Computed values

With PBE, we obtain for TaMoN2 (P-6m2) a ΔEf of -0.89 eV atom⁻¹.

With PET-OMat-S (machine-learned potential), we obtain for L10 NiFe (P4/mmm) a wavenumber of the lowest-lying optical phonon at the Brillouin zone centre (negative if imaginary) of 203.4 cm-1.